First-principles data

Task: estimate the r²SCAN result for the 10 non-hydroxyl O atoms (those within 4 Å of the defect) at interstitial H (charge -1; as a hydroxyl; nearest metals Zn at 2.4 Å, Ga at 2.4 Å, Zn at 2.7 Å, In at 3.1 Å and In at 3.3 Å) in InGaZnO4 (amorphous) (remark: not checked against measurements; a learned potential made the glass; metals trap two of the electrons, and in HSE06 such forms are almost never as stable as charge +1; includes a lasting rearrangement of the glass; without the cell's charged background, about 0.2 eV higher per unit of positive charge).
Answer: mean initial-state O 1s binding-energy shift (relative to the same atoms without the defect) -0.02 eV

Task: estimate the r²SCAN result for the 20 non-hydroxyl O atoms (those within 4 Å of the defect) at an O vacancy holding two H (charge +2; as one H on metal and a hydroxyl; the missing O was bonded to 2 Ga and 2 Zn; nearest metals Ga at 1.8 Å, Zn at 2.2 Å, Ga at 2.3 Å, Zn at 2.5 Å and Ga at 3.2 Å) in amorphous Ga-Zn oxide (Ga:Zn = 5:1) (remark: not checked against measurements; a learned potential made the glass; without the cell's charged background, about 0.2 eV higher per unit of positive charge).
Answer: mean initial-state O 1s binding-energy shift (relative to the same atoms without the defect) 0.29 eV